formula & symmetry & method & result \\
\hline
Br$_8$HgK$_6$ & R$\bar{3}$ & r2SCAN+rVV10 & mean atoms-in-molecules (AIM) charge on K 0.84 e; mean atoms-in-molecules (AIM) charge on Hg 0.77 e; mean atoms-in-molecules (AIM) charge on Br -0.73 e \\
Cu$_2$Hf$_3$Rh & Cmmm & DFT-r2SCAN & minimum Hf–Cu interatomic distance 2.78 angstrom; minimum Hf–Rh interatomic distance 2.80 angstrom \\